formula, symmetry, system, theory, mean atomic volume [Å^3/atom]
K2TlVSe4, I-42m, -1% uniaxial strain along [001], PBEsol, 29.0